DFT results

Ru(CH$_2$CHCH$_2$)(CH$_2$CHCH)* → Ru(CH$_2$CHCH$_2$)* + CH$_2$CHCH* on Ru(0001) was studied in rev-vdW-DF2, where its breaking Ru-C bond distance at the TS equals 2.82 Å, its transition-state imaginary-mode wavenumber with immobile slab atoms, sign dropped equals 106 cm-1, its net atomic Bader charges summed over the adsorbate in the transition state equals -0.48 e and its zero-point energy correction to the forward activation energy equals 0.02 eV.